DFT results

Calculations on Cd replacing Mg (CdMg) (site 2 of 3) in Mg₇Sb (space group P6̄m2, #187) (1 of 42 replaced) with mBEEF (remark: doubtful: it includes the strain energy of another functional's geometry) yield an energy of substitution of -0.23 eV.